First-principles data

At the PBEsol level, Co3CrSb4 (P-3m1, No. 164) (uud spin arrangement) shows a density of states within about 0.4 eV of the Fermi energy of 0.736 states/eV per atom, a spin polarization near E_F of 0.19 %, a largest on-site spin moment of 2.689 μB and a ΔE relative to the FM-initialised state of 115.3 meV per Cr atom.

According to r2SCAN, Ge3SeTe2 (P-3m1, No. 164) has a mean atomic volume of 25.0 Å^3/atom.

At the rVV10 level, C12H16Cl2AuN4O2 (P-1, No. 2) ((001) biaxial strain, ε = +0.8%) (remark: doubtful: the average over energy may be far from the value at the Fermi level itself, and can even change the other way) shows a density of states within about 0.4 eV of the Fermi energy of 0.074 states/eV per atom.

At the r2SCAN level, MgK2I4 (Cmmm, No. 65) (remark: without LO-TO splitting) shows a highest optical phonon frequency at Γ of 207 cm-1.

According to r2SCAN+D3(BJ), Zr3S2Se2Te2 (P3m1) has a mean atomic volume of 26.3 Å^3/atom.

According to evGW0@r2SCAN, Kr (Im-3m, No. 229) has a calculated E_g^dir of 12.22 eV. Measurements on Kr (solid, Fm-3m) find a band gap of 11.61 eV.

According to MACE-MPA-0 (machine-learned potential), RePd4Ag (Pmmm) has a shear modulus (VRH average) of 69.19 GPa, a Hill Young's modulus E_H of 182.7 GPa, a Voigt-Reuss-Hill Poisson ratio ν_VRH of 0.320, a longitudinal wave velocity of the polycrystalline aggregate of 4.513 km/s, a transverse wave speed c_T in a polycrystalline solid of 2.322 km/s and a Debye characteristic temperature from elastic data of 310.3 K.

According to EV93, NbLu2LiO6 (P21/c, No. 14) ((010) biaxial strain, ε = +1.6%) has a calculated energy band gap of 3.74 eV.

At the optB88-vdW level, PdNb2S6 (C2/m) (at 2 GPa) shows a calculated energy band gap of 0.00 eV.

According to r2SCAN+rVV10, PdTiS2 (P-6m2, No. 187) has a formation energy from the elements of -1.09 eV per atom.

According to mBEEF, NiPd3Fe3Mn (Pmm2, No. 25) (remark: doubtful: the average over energy may be far from the value at the Fermi level itself, and can even change the other way) has a density of states within about 0.2 eV of the Fermi energy of 0.633 states/eV per atom.

According to r2SCAN, chalcopyrite ZnGeAs2 (I-42d, No. 122) (under uniaxial strain of +0.8% in the [100] direction) has a calculated E_g^dir of 0.549 eV. Measurements on unstrained ZnGeAs2 (chalcopyrite, I-42d) find a band gap of 1.16 eV.